DFT results

* Pd₈Te (I4/mmm, #139): r2SCAN+SOC (remark: doubtful: it includes the strain energy of another functional's geometry) formation energy -0.13 eV/atom
* Cu₆Ni₄ZrHf (Immm, #71): mBEEF (remark: doubtful: it includes the strain energy of another functional's geometry) formation energy -0.20 eV/atom
* Pt₂SSe₂Te (Cm, #8): r2SCAN+D3(BJ) formation energy -0.43 eV/atom
* Pt₉Pd₃La₂Sb₂ (I4/mmm, #139): DFT (r2SCAN) formation energy -0.56 eV/atom
* PdPtLa₂AsP (Cm, #8): DFT (PBEsol) formation energy -1.33 eV/atom
* AlLa₄SbSeS (P-1, #2): MACE-MPA-0 (machine-learned potential) formation energy -1.34 eV/atom
* Cu₂AuPd₅ (I4/mmm, #139): r2SCAN+SOC formation energy -0.08 eV/atom
* Ga₄PdSr (Cmcm, #63): r2SCAN+SOC formation energy -0.49 eV/atom
* Ga₄AlInPAs₅ (Cm, #8): TPSS (remark: doubtful: it includes the strain energy of another functional's geometry) formation energy -0.34 eV/atom
* Al₆AuPd₅ (P2/m, #10): DFT (r2SCAN) formation energy -0.80 eV/atom
* Al₃GaBAs₅ (Imm2, #44): rMS-RPBEl (remark: doubtful: it includes the strain energy of another functional's geometry) formation energy -0.27 eV/atom
* Ni₂TaTe₂ (Pnma, #62): HSE06+D3(BJ) (remark: doubtful: it includes the strain energy of another functional's geometry) formation energy -0.41 eV/atom
* WTi₂CaO₈ (C2/m, #12): DFT (r2SCAN) formation energy -2.98 eV/atom
* BiAgSr (F-43m, #216): DFT (PBEsol) formation energy -0.57 eV/atom
* NbTaGd₂O₈ (P2, #3): DFT (r2SCAN) formation energy -3.50 eV/atom
* ZnNi₂Sc (P4/mmm, #123): hybrid DFT (HSE06) (remark: doubtful: it includes the strain energy of another functional's geometry) formation energy -0.41 eV/atom
* MoTiS₄ (P-6m2, #187): rev-vdW-DF2 formation energy -1.17 eV/atom
* CuTiB (Cmcm, #63): PET-OMAD-S (machine-learned potential) formation energy -0.64 eV/atom
* LiCl (P63/mmc): DFT (r2SCAN) formation energy -2.07 eV/atom; vs observed: LiCl (NaCl structure, Fm-3m): formation enthalpy = -96 kcal/mol (298 K)
* Sc₄CSe₂S (I-4m2, #119): DFT (PBEsol) formation energy -1.48 eV/atom
* Pt₃Ba₂ (Cmce, #64): PET-OMAD-S (machine-learned potential) formation energy -0.73 eV/atom
* LaTe₂S (Cmcm, #63), 2D sheet, thickness 1 layer: r2SCAN+D3(BJ) formation energy -1.46 eV/atom
* CaIr4Zn8 (I4/mmm): PET-OMat-S (machine-learned potential) formation energy -0.32 eV/atom
* AsSeCl (P2₁/m, #11): MS2 (remark: doubtful: it includes the strain energy of another functional's geometry) formation energy -0.37 eV/atom